{"compound": "Mg₅Y₆Bi", "space_group": "Immm", "system": "neutral Y-site vacancy (next to 2 Bi, 6 Mg and 6 Y), 24-atom host supercell, chemical potentials taken from the elemental phases", "method": "DFT (PBEsol)", "E_f [eV]": 1.40}